Calculated properties

formula; symmetry; case; theory; remark; ionization energy [eV]; experiment
silicon dioxide (SiO2); I-42d, #122; (100) facet; r²SCAN+rVV10; -; 8.63; SiO2 (amorphous): ionisation energy 9.4 eV
thallium gallium telluride (TlGaTe2); I4/mcm, #140; (110) facet; r²SCAN+rVV10; -; 4.50; -
CaCdSe2; R-3m; (10-14) surface; r²SCAN+rVV10; -; 5.16; -
Na2S; Pnma; (100) surface; DFT-r2SCAN; -; 3.42; -
hafnium oxysulfide (HfOS); P4/nmm, #129; (001) facet; DFT-r2SCAN; -; 7.09; -
Na2CrO3; Cc; (010) surface; DFT-r2SCAN; -; 1.66; -
thulium tantalate (TmTaO4); P2/c, #13; (010) facet; DFT-r2SCAN; 4f levels left out; 8.04; -
CsRhGeSeS3; R-3; (0001) surface; DFT-r2SCAN; -; 4.23; -
Ba2CuInS4; I-4; (100) surface; DFT-r2SCAN; -; 4.67; -
NiGe2O6; Pnma, #62; (001) facet, spin polarisation off; DFT-r2SCAN; -; 7.96; -
MgLiNaSiTe4; Pc, #7; (010) facet; r²SCAN+rVV10; -; 5.73; -
BeAl2O4; Fd-3m; (100) surface; DFT-r2SCAN; -; 6.96; -
ilmenite-type MnNiO3; R-3, #148; (0001) facet; DFT-r2SCAN; -; 5.39; -
W2Se3S; Cmce; (001) surface; DFT-r2SCAN; -; 5.32; -
Cs2WO4; Pnma; (001) surface; DFT-r2SCAN; -; 5.69; -
wurtzite gallium(III) nitride; P6_3mc, #186; (10-10) facet; DFT-r2SCAN; -; 5.86; "GaN (P63mc): ionisation energy 7.5 eV (p-type; sum of electron affinity and band gap)"
R-niobium(V) oxide; C2/m, #12; (311) facet; DFT-r2SCAN; -; 8.86; Nb2O5 (phase not stated): ionisation energy 7.79 eV
vacancy-ordered double perovskite rubidium hexaiodoplatinate; -; (111) facet; DFT-r2SCAN; -; 5.72; -
SnMgCaS4; P2/m, #10; (111) facet; r²SCAN+rVV10; -; 5.78; -
TiCaTeO6; P312, #149; (0001) facet; DFT-r2SCAN; -; 5.69; -
Zn3Rb2Se4; Ibam, #72; (001) facet; DFT-r2SCAN; -; 2.82; -
Al4Ga2O9; P-3c1, #165; (0001) facet; DFT-r2SCAN; -; 6.76; -
ThNa2P2; P-3m1, #164; (0001) facet; DFT-r2SCAN; -; 2.53; -
KTaO3; Pm-3m; (100) surface; r²SCAN+rVV10; -; 4.73; -
WSi2P4; R3m; (0001) surface; DFT-r2SCAN; -; 5.38; -
MgBaSbF; P4/nmm, #129; (102) facet; DFT-r2SCAN; -; 3.62; -
LiCuSnTe2; Pnma; (101) surface; r²SCAN+rVV10; -; 4.09; -
Ta3Ba4LiN8; P2_1/c, #14; (001) facet; DFT-r2SCAN; -; 2.55; -
LiCuO2; P21/m; (100) surface; r²SCAN+U; -; 6.57; -
MgAl3SnN5; P21; (100) surface; DFT-r2SCAN; -; 5.37; -
scandia (Sc2O3); Pbcn, #60; (100) facet; DFT-r2SCAN; -; 5.46; -
orthorhombic lanthanum scandate; -; (100) facet; DFT-r2SCAN; -; 5.81; -